Computed values

Zr₂Ru₃OsSi₂ (R3m), (112̄0) slab
functional: DFT (r2SCAN)
work function φ: 4.1 eV